First-principles data

Compound; System; Functional; Length of the new Hf-O bond in the product [Å]; Length of the new O-H bond in the product [Å]
(101) surface of α-cristobalite SiO2 with a single-silanol density of 4.9 nm⁻²; "etch step (*O)2HfF2 + H2O(g) → (*O)HfF2(OH) + *OH (H2O breaking the Hf-O back bond; once the site has reacted with 1 HF; Hf in place of the reacting Si atom; the site also has a dative bond to *OH), 1.63 nm² supercell"; r2SCAN+rVV10; 1.96; 0.98